DFT results

| Compound | Symmetry | Method | Hole mass in the lightest direction within the layers in r2SCAN [mₑ] | Ratio of the heaviest to the lightest hole mass within the layers in r2SCAN |
|---|---|---|---|---|
| orthorhombic InGaS₃ | Ama2 | derived from a calculation of effective masses (r2SCAN on HSE06+D3's structure, without spin-orbit coupling) | 0.75 | 4.8 |
| monoclinic SnS₂ (tin disulfide) | C2/m | derived from a calculation of effective masses (r2SCAN on HSE06+D3's structure, without spin-orbit coupling) | 0.52 | 27.9 |
| orthorhombic PtGeS₃ | Pmma | derived from a calculation of effective masses (r2SCAN on HSE06+D3's structure, without spin-orbit coupling) | 0.33 | 4.0 |